{"formula": "SrAgTeI", "sg": "P4/nmm", "xc": "PET-OMat-S (machine-learned potential)", "C11 [GPa]": 24.73, "C12 [GPa]": 14.82, "C13 [GPa]": 17.14, "C33 [GPa]": 39.17, "C44 [GPa]": -10.72}
{"formula": "Si1 Ti1", "sg": "Pm3̄m, cubic", "xc": "SevenNet-l3i5 (machine-learned potential)", "remark": "doubtful: the cell is unstable against strain in DFT", "C11 [GPa]": 90.60, "C12 [GPa]": 124.7, "C44 [GPa]": 30.27}
{"formula": "Mo1 Ti5", "sg": "P3̄m1, trigonal", "xc": "PBEsol", "remark": "doubtful: the cell is unstable against strain in DFT", "C11 [GPa]": 121.7, "C12 [GPa]": 171.1, "C13 [GPa]": 111.4, "C33 [GPa]": 191.6, "C44 [GPa]": 19.52}
{"formula": "F6 Na2 Re1", "sg": "P3̄m1, trigonal", "xc": "PBEsol", "remark": "doubtful: the cell is unstable against strain in DFT", "C11 [GPa]": 74.34, "C12 [GPa]": 29.29, "C13 [GPa]": 21.97, "C33 [GPa]": 27.13, "C44 [GPa]": -14.23}
{"formula": "FeCo4Mn", "sg": "P6/mmm", "xc": "PBEsol", "remark": "doubtful: the cell is unstable against strain in DFT", "C11 [GPa]": -43.44, "C12 [GPa]": -219.6, "C13 [GPa]": 124.3, "C33 [GPa]": 343.2, "C44 [GPa]": 8.28}
{"formula": "YAuTe2", "sg": "P-3m1", "xc": "r2SCAN", "remark": "doubtful: the cell is unstable against strain in DFT", "C11 [GPa]": 82.51, "C12 [GPa]": 43.28, "C13 [GPa]": 47.08, "C33 [GPa]": 101.3, "C44 [GPa]": -8.55}
{"formula": "Mg1 O4 W1", "sg": "I4₁/a, tetragonal", "xc": "PBEsol", "remark": "doubtful: the cell is unstable against strain in DFT", "C11 [GPa]": 144.0, "C12 [GPa]": 96.01, "C13 [GPa]": 79.92, "C33 [GPa]": 137.9, "C44 [GPa]": 4.45}
{"formula": "PtAu4In", "sg": "P-6m2", "xc": "MACE-MPA-0 (machine-learned potential)", "C11 [GPa]": 157.1, "C12 [GPa]": 148.1, "C13 [GPa]": 85.00, "C33 [GPa]": 217.5, "C44 [GPa]": -0.68}
{"formula": "Au5 Hg2 Mg1", "sg": "I4/mmm, tetragonal", "xc": "PET-MAD-S 1.6 (machine-learned potential)", "C11 [GPa]": 112.8, "C12 [GPa]": 93.32, "C13 [GPa]": 84.74, "C33 [GPa]": 94.01, "C44 [GPa]": -2.44}
{"formula": "Lu2 O5 Sr2", "sg": "P4/mmm, tetragonal", "xc": "PBEsol", "remark": "doubtful: the cell is unstable against strain in DFT", "C11 [GPa]": 147.5, "C12 [GPa]": 163.8, "C13 [GPa]": 64.61, "C33 [GPa]": 135.7, "C44 [GPa]": 32.71}
{"formula": "Br2 I1 Tl1", "sg": "P6₃/mmc, hexagonal", "xc": "SevenNet-l3i5 (machine-learned potential)", "C11 [GPa]": 8.62, "C12 [GPa]": 6.69, "C13 [GPa]": 9.06, "C33 [GPa]": 17.18, "C44 [GPa]": 0.10}
{"formula": "Nb4Li3", "sg": "P6/mmm", "xc": "PET-OMat-S (machine-learned potential)", "remark": "doubtful: the cell is unstable against strain in DFT", "C11 [GPa]": 127.3, "C12 [GPa]": 125.0, "C13 [GPa]": 35.64, "C33 [GPa]": 104.6, "C44 [GPa]": -14.98}
{"formula": "Ba1 Mo1 O4", "sg": "I4₁/a, tetragonal", "case": "16 GPa", "xc": "PBEsol", "C11 [GPa]": 164.2, "C12 [GPa]": 162.5, "C13 [GPa]": 102.4, "C33 [GPa]": 130.4, "C44 [GPa]": 26.88}
{"formula": "Ag2 Se1 Sr1 Te1", "sg": "P3m1, trigonal", "xc": "PBEsol", "C11 [GPa]": 79.45, "C12 [GPa]": 40.08, "C13 [GPa]": 36.75, "C33 [GPa]": 76.15, "C44 [GPa]": -0.15}
{"formula": "Ba5Bi2O2", "sg": "P4/mmm", "xc": "SevenNet-0 (machine-learned potential)", "C11 [GPa]": 44.37, "C12 [GPa]": 44.85, "C13 [GPa]": 23.88, "C33 [GPa]": 48.37, "C44 [GPa]": 10.10}
{"formula": "Ir1 Si1", "sg": "Pm3̄m, cubic", "xc": "PBEsol", "remark": "doubtful: the cell is unstable against strain in DFT", "C11 [GPa]": 116.7, "C12 [GPa]": 345.7, "C44 [GPa]": 96.13}